DFT results

crystal	system	theory	remark	initial-state O 1s binding energy relative to the average for oxygen in the defect-free film [eV]	ΔE_B(O 1s, initial state) with respect to the same site in the defect-free cell [eV]
amorphous-phase InGaZnO₄	O atom (bonded to 2 In and 1 Ga; 3.92 Å from the defect) at an O vacancy holding two H (charge +2; as one H on metal and a hydroxyl; the missing O was bonded to 2 In, 1 Ga and 1 Zn; nearest metals Ga at 2.0 Å, In at 2.2 Å, Zn at 2.5 Å, In at 2.5 Å and Zn at 3.2 Å)	r2SCAN meta-GGA	not checked against measurements; a learned potential made the glass; without the cell's charged background, about 0.2 eV higher per unit of positive charge; with the core hole its sign may differ	-0.26	0.13
amorphous In-Ga-Zn-O (In:Ga:Zn = 1:1:4)	O atom (bonded to 1 Ga and 3 Zn; 2.85 Å from the defect) at an O vacancy (charge +2; the missing O was bonded to 1 In and 3 Zn; nearest metals Zn at 2.0 Å, Zn at 2.3 Å, In at 2.4 Å, Zn at 2.6 Å and Zn at 3.3 Å)	r2SCAN meta-GGA	not checked against measurements; a learned potential made the glass; without the cell's charged background, about 0.2 eV higher per unit of positive charge; with the core hole its sign may differ	-0.10	0.28
amorphous Ga-Zn-O with Ga:Zn = 1:2	O atom (bonded to 1 Ga and 2 Zn; 2.99 Å from the defect) at an O vacancy holding one H (charge -1; as H on metal; the missing O was bonded to 1 Ga and 3 Zn; nearest metals Zn at 1.5 Å, Zn at 1.6 Å, Zn at 1.8 Å, Zn at 2.0 Å and Zn at 3.3 Å)	r2SCAN meta-GGA	not checked against measurements; a learned potential made the glass; metals trap two of the electrons, and in HSE06 such forms are almost never as stable as charge +1; without the cell's charged background, about 0.2 eV higher per unit of positive charge; with the core hole its sign may differ	-0.37	0.14
amorphous In-Ga-Zn-O (In:Ga:Zn = 2:1:2)	O atom (bonded to 2 In and 2 Zn; 2.72 Å from the defect) at an O vacancy (charge +2; the missing O was bonded to 2 In, 1 Ga and 1 Zn; nearest metals Ga at 2.1 Å, Zn at 2.4 Å, In at 2.4 Å, In at 2.6 Å and Ga at 3.2 Å)	r2SCAN meta-GGA	not checked against measurements; a learned potential made the glass; without the cell's charged background, about 0.2 eV higher per unit of positive charge; with the core hole its sign may differ	0.35	0.30
amorphous In-Zn oxide (In:Zn = 1:2)	O atom (bonded to 1 In and 3 Zn; 2.99 Å from the defect) at an O vacancy (charge 0; the missing O was bonded to 1 In and 3 Zn; nearest metals In at 1.9 Å, Zn at 2.0 Å, Zn at 2.5 Å, Zn at 2.6 Å and Zn at 3.3 Å)	r2SCAN meta-GGA	not checked against measurements; a learned potential made the glass; the structure isn't a minimum in HSE06; includes a lasting rearrangement of the glass; with the core hole its sign may differ	0.07	-0.15
amorphous In-Ga-Zn oxide (In:Ga:Zn = 1:4:1)	O atom (bonded to 2 In and 1 Ga; 3.35 Å from the defect) at an O vacancy holding one H (charge -1; as H on metal; the missing O was bonded to 1 In and 2 Ga; nearest metals Ga at 1.5 Å, In at 1.6 Å, Ga at 2.3 Å, Ga at 3.3 Å and Zn at 3.6 Å)	r2SCAN meta-GGA	not checked against measurements; a learned potential made the glass; metals trap two of the electrons, and in HSE06 such forms are almost never as stable as charge +1; without the cell's charged background, about 0.2 eV higher per unit of positive charge; with the core hole its sign may differ	-0.25	-0.33
amorphous In-Zn-O with In:Zn = 5:1	O atom (bonded to 4 In; to 3 In without the defect; 2.52 Å from the defect) at interstitial H (charge -1; as H on metal; nearest metals In at 1.9 Å, In at 1.9 Å, In at 2.1 Å, In at 3.0 Å and In at 3.2 Å)	r2SCAN meta-GGA	not checked against measurements; a learned potential made the glass; usually not the lowest form at this charge; without the cell's charged background, about 0.2 eV higher per unit of positive charge; with the core hole its sign may differ	-0.25	-0.26
amorphous In-Ga-Zn-O (In:Ga:Zn = 10:1:1)	O atom (bonded to 3 In; 2.84 Å from the defect) at an O vacancy holding two H (charge 0; as two H on metals; the missing O was bonded to 3 In and 1 Zn; nearest metals In at 2.1 Å, In at 2.2 Å, Zn at 2.3 Å, In at 3.1 Å and In at 3.2 Å)	r2SCAN meta-GGA	not checked against measurements; a learned potential made the glass; with the core hole its sign may differ	-0.30	-0.30
amorphous In-Ga-Zn-O (In:Ga:Zn = 1:1:2)	O atom (bonded to 1 Ga and 2 Zn; 2.76 Å from the defect) at interstitial H (charge -1; as H on metal; nearest metals Ga at 1.6 Å, Zn at 2.1 Å, Ga at 2.6 Å, Zn at 2.7 Å and Ga at 3.1 Å)	r2SCAN meta-GGA	not checked against measurements; a learned potential made the glass; usually not the lowest form at this charge; without the cell's charged background, about 0.2 eV higher per unit of positive charge; with the core hole its sign may differ	-0.25	0.04
amorphous In-Ga-Zn-O (In:Ga:Zn = 4:2:3)	O atom (bonded to 2 In and 1 Zn; to 3 In and 1 Zn without the defect; 2.69 Å from the defect) at interstitial H (charge -1; as a hydroxyl; nearest metals Zn at 2.3 Å, Zn at 2.5 Å, Zn at 2.7 Å, In at 2.7 Å and In at 2.8 Å)	r2SCAN meta-GGA	not checked against measurements; a learned potential made the glass; it may ionize in a larger cell; metals trap two of the electrons, and in HSE06 such forms are almost never as stable as charge +1; without the cell's charged background, about 0.2 eV higher per unit of positive charge; with the core hole its sign may differ	0.01	0.08
amorphous In-Ga-Zn-O (In:Ga:Zn = 3:2:1)	O atom (bonded to 3 Ga; 1.75 Å from the defect) at interstitial H (charge +1; as a hydroxyl; nearest metals In at 2.4 Å, In at 2.6 Å, Ga at 2.6 Å, Ga at 2.6 Å and Zn at 2.7 Å)	r2SCAN meta-GGA	not checked against measurements; a learned potential made the glass; without the cell's charged background, about 0.2 eV higher per unit of positive charge; with the core hole its sign may differ	0.65	0.20
amorphous In-Ga-Zn-O (In:Ga:Zn = 1:3:6)	O atom (bonded to 2 In and 2 Zn; 2.84 Å from the defect) at interstitial H (charge -1; as H on metal; nearest metals Zn at 1.7 Å, Zn at 1.7 Å, Zn at 2.9 Å, Ga at 3.0 Å and Zn at 3.3 Å)	r2SCAN meta-GGA	not checked against measurements; a learned potential made the glass; usually not the lowest form at this charge; includes a lasting rearrangement of the glass; without the cell's charged background, about 0.2 eV higher per unit of positive charge; with the core hole its sign may differ	0.03	0.26
amorphous In2O3	O atom (bonded to 4 In; 3.53 Å from the defect) at interstitial H (charge -1; as a hydroxyl; nearest metals In at 2.9 Å, In at 2.9 Å, In at 2.9 Å, In at 3.0 Å and In at 3.0 Å)	r2SCAN meta-GGA	not checked against measurements; a learned potential made the glass; it may ionize in a larger cell; metals trap two of the electrons, and in HSE06 such forms are almost never as stable as charge +1; includes a lasting rearrangement of the glass; without the cell's charged background, about 0.2 eV higher per unit of positive charge; with the core hole its sign may differ	-0.17	0.01
amorphous In-Ga-Zn-O (In:Ga:Zn = 2:1:1)	O atom (neighbours Ga at 1.94 Å (which has 5 O), Zn at 2.04 Å (4 O), Zn at 2.13 Å (4 O), In at 2.16 Å (4 O); 2.65 Å from the defect) at an O vacancy (charge 0; the missing O was bonded to 3 In and 1 Zn; nearest metals In at 1.8 Å, In at 2.0 Å, Zn at 2.1 Å, In at 2.6 Å and Ga at 3.3 Å)	r2SCAN meta-GGA	not checked against measurements; a learned potential made the glass; with the core hole its sign may differ	0.53	0.55
amorphous In-Ga-Zn-O (In:Ga:Zn = 5:1:6)	O atom (bonded to 3 In and 1 Zn; 3.88 Å from the defect) at an O vacancy holding one H (charge +1; as H on metal; the missing O was bonded to 4 In; nearest metals In at 1.9 Å, In at 2.3 Å, In at 2.3 Å, In at 2.4 Å and In at 3.8 Å)	r2SCAN meta-GGA	not checked against measurements; a learned potential made the glass; without the cell's charged background, about 0.2 eV higher per unit of positive charge; with the core hole its sign may differ	0.61	0.01
amorphous In-Ga-O with In:Ga = 2:1	O atom (bonded to 2 In and 1 Ga; 3.04 Å from the defect) at an O vacancy (charge +2; the missing O was bonded to 3 In and 1 Ga; nearest metals In at 2.1 Å, Ga at 2.1 Å, In at 2.4 Å, In at 2.7 Å and Ga at 3.1 Å)	r2SCAN meta-GGA	not checked against measurements; a learned potential made the glass; without the cell's charged background, about 0.2 eV higher per unit of positive charge; with the core hole its sign may differ	-0.08	0.07
amorphous In-Ga-Zn-O (In:Ga:Zn = 1:3:2)	O atom (neighbours Ga at 1.86 Å (which has 4 O), Ga at 1.91 Å (4 O), Zn at 1.98 Å (4 O), Ga at 2.29 Å (6 O); 3.93 Å from the defect) at interstitial H (charge -1; as H on metal; nearest metals In at 1.7 Å, Zn at 1.9 Å, Ga at 2.3 Å, Ga at 2.9 Å and In at 3.3 Å)	r2SCAN meta-GGA	not checked against measurements; a learned potential made the glass; usually not the lowest form at this charge; without the cell's charged background, about 0.2 eV higher per unit of positive charge; with the core hole its sign may differ	-0.05	-0.83
amorphous In-Ga-Zn-O (In:Ga:Zn = 3:1:2)	O atom (bonded to 2 In and 2 Zn; 3.19 Å from the defect) at an O vacancy holding one H (charge +1; as H on metal; the missing O was bonded to 3 In; nearest metals In at 2.0 Å, In at 2.3 Å, In at 2.5 Å, Zn at 3.6 Å and In at 3.7 Å)	r2SCAN meta-GGA	not checked against measurements; a learned potential made the glass; without the cell's charged background, about 0.2 eV higher per unit of positive charge; with the core hole its sign may differ	0.13	0.16
amorphous In-Ga-Zn-O (In:Ga:Zn = 2:2:1)	O atom (bonded to 1 Ga and 2 Zn; 3.21 Å from the defect) at interstitial H (charge -1; as H on metal; nearest metals Zn at 1.8 Å, In at 1.8 Å, Ga at 2.5 Å, Ga at 3.1 Å and In at 3.2 Å)	r2SCAN meta-GGA	not checked against measurements; a learned potential made the glass; usually not the lowest form at this charge; without the cell's charged background, about 0.2 eV higher per unit of positive charge; with the core hole its sign may differ	-0.31	-0.12
amorphous In-Ga-O with In:Ga = 1:1	O atom (bonded to 3 In and 1 Ga; 3.13 Å from the defect) at interstitial H (charge -1; as H on metal; nearest metals In at 1.8 Å, Ga at 2.1 Å, In at 2.3 Å, Ga at 3.3 Å and In at 3.4 Å)	r2SCAN meta-GGA	not checked against measurements; a learned potential made the glass; usually not the lowest form at this charge; without the cell's charged background, about 0.2 eV higher per unit of positive charge; with the core hole its sign may differ	0.06	-0.18
amorphous In-Ga oxide (In:Ga = 1:5)	O atom (bonded to 1 In and 2 Ga; 3.70 Å from the defect) at an O vacancy holding one H (charge +1; as H on metal; the missing O was bonded to 1 In and 3 Ga; nearest metals Ga at 2.0 Å, In at 2.3 Å, Ga at 2.4 Å, Ga at 2.9 Å and In at 3.6 Å)	r2SCAN meta-GGA	not checked against measurements; a learned potential made the glass; without the cell's charged background, about 0.2 eV higher per unit of positive charge; with the core hole its sign may differ	0.64	0.02
amorphous-phase Ga₂O₃	O atom (neighbours Ga at 1.86 Å (which has 4 O), Ga at 1.91 Å (4 O), Ga at 2.03 Å (5 O); 3.89 Å from the defect) at interstitial H (charge -1; as H on metal; nearest metals Ga at 1.6 Å, Ga at 1.9 Å, Ga at 2.8 Å, Ga at 2.9 Å and Ga at 2.9 Å)	r2SCAN meta-GGA	not checked against measurements; a learned potential made the glass; usually not the lowest form at this charge; without the cell's charged background, about 0.2 eV higher per unit of positive charge; with the core hole its sign may differ	-0.12	-0.54
amorphous Ga-Zn-O with Ga:Zn = 1:5	O atom (bonded to 4 Zn; 3.58 Å from the defect) at an O vacancy holding two H (charge 0; as two H on metals; the missing O was bonded to 4 Zn; nearest metals Zn at 1.7 Å, Zn at 1.8 Å, Zn at 2.8 Å, Zn at 2.9 Å and Zn at 3.7 Å)	r2SCAN meta-GGA	not checked against measurements; a learned potential made the glass; with the core hole its sign may differ	-0.24	-0.04
amorphous Ga-Zn-O with Ga:Zn = 5:1	O atom (bonded to 3 Ga; to 4 Ga without the defect; 3.02 Å from the defect) at an O vacancy (charge +2; the missing O was bonded to 3 Ga; nearest metals Ga at 2.3 Å, Ga at 2.3 Å, Ga at 2.6 Å, Ga at 2.8 Å and Ga at 3.5 Å)	r2SCAN meta-GGA	not checked against measurements; a learned potential made the glass; without the cell's charged background, about 0.2 eV higher per unit of positive charge; with the core hole its sign may differ	-0.08	0.04